When a (10-10) film of Ca2YGa6 (about 13 Å thick ({11-20} on the underlying hexagonal axes), with Sr for the outermost Ca) is calculated with DFT-HSE06, the calculated band gap is 0.0 eV.
When the (11-20) surface of hexagonal ZnAgHf [P-6m2, no. 187] (d_slab = 9.0 Å) is calculated with DFT-HSE06, the density of states within about 0.2 eV of the Fermi level is 0.744 states/eV per atom.